First-principles data

With PBEsol ΔSCF on r2SCAN+rVV10 geometries, we obtain for a surface Hf atom (bonded to 3 O, 4 F and H; 2.7 Å below the adsorbate-free surface's top heavy atom) beside intact adsorbed Si2H6 on amorphous HfO<sub>2</sub> with 6.7 F atoms/nm² (coverage 0.84 × 10¹⁴ cm⁻²) (remark: its lab check passed, but had no case like this; one small patch, and a learned potential made the glass; the surface is metastable, as it has a lower form; less sure for a transition metal in a compound) a Hf 4f7/2 chemical shift referenced to the substrate's own Hf 4f7/2 line of 0.79 eV.
Calculations on Sb_4 cluster on the clean GaAs(110) surface (most stable cluster geometry obtained, surface reaction not included) with rev-vdW-DF2 (remark: the same calculation in r2SCAN+rVV10 missed its lab check) yield a cluster binding energy per atom vs. separated adatoms on the surface (positive = bound) of 0.82 eV, a ΔE for detaching one adatom to infinite separation on the surface of 1.73 eV, a mean adsorption energy per atom relative to free atoms (positive = exothermic) of 2.92 eV and a binding energy relative to separate adsorbed clusters of 2 and 2 atoms (positive if bound) of 1.71 eV.